DFT results

Calculations on Mo4Se3Te5 (space group P3m1) (+1.12% shear strain between [1-100] and [0001]) with rev-vdW-DF2 yield an energy difference ΔE with respect to the unstrained lattice of 0.181 meV atom⁻¹ and a τ of 0.196 GPa.